DFT results

With DFT-PBEsol, we obtain for monoclinic Ni₃Sn₂BiSb (Pm, monoclinic) (SL with (m, n) = (2, 2)) a mean distance from Bi to its 5 nearest neighbours of 2.755 Å and a mean distance from Sb to its 5 nearest neighbours of 2.621 Å.